Computed values

Crystal	Case	Theory	Remark	Stable charge state at the VBM of amorphous La2O3 [e]	q(E_F = E_CBM), a-La2O3 [e]
an O vacancy with added 2 H near the interface of amorphous La2O3 on amorphous SiO2	6.0 Å into the amorphous SiO2 from interface 1	HISS	one site in one model; shallow levels aren't counted; the passivant doesn't stay bonded at the defect; includes a wider rearrangement of the stack	4	0.00